First-principles data

HISS predicts that Cu4LiAl [C2/m, no. 12] (+1% uniaxial deformation along [001]) (remark: doubtful: it relaxed to a cell whose proportions differ from the given one's by over 8%) has a volume per atom of 12.5 Å³/atom. MACE-MPA-0 (machine-learned potential) predicts that VFeRhPt [Pmmm, no. 47] (under an applied pressure of 6 GPa) has a volume per atom of 13.3 Å³/atom.